Calculated properties

With PBEsol+DMFT, we obtain for Hf$_{3}$Zr$_{3}$CoBi$_{2}$ (P$\bar{6}$2m) (under biaxial strain of +0.5% in the (0001) plane) a maximum long-time d-shell magnetic moment in the paramagnetic phase of 0.117 Bohr magnetons, a largest instantaneous d-shell magnetic moment of 1.446 Bohr magnetons and a quasiparticle mass enhancement of 1.052.

With MACE-MPA-0 (machine-learned potential), we obtain for Ta$_{5}$TiGa$_{2}$C$_{2}$ (Amm2) a bulk modulus B$_{0}$ of 206 GPa.